non-crystalline InGaZnO4, O atom (neighbours Ga at 1.84 Å (which has 4 O), Zn at 1.93 Å (4 O), Zn at 2.05 Å (4 O); 2.95 Å from the defect) at an O vacancy (charge 0; the missing O was bonded to 1 Ga and 3 Zn; nearest metals Zn at 1.7 Å, Zn at 1.8 Å, Ga at 1.8 Å, Zn at 2.6 Å and In at 3.4 Å), spectral broadening 1 eV, measured ZnO peak used as the energy calibration standard
functional: r2SCAN with half a core hole
remark: not checked against measurements; a learned potential made the glass
oxygen K-edge photoabsorption cross section at peak 1 of 3: 1.12 Mb
peak absorption cross section at the oxygen K edge (2nd peak out of 3): 1.05 Mb
O K-edge XANES peak cross-section (peak 3 of 3): 0.47 Mb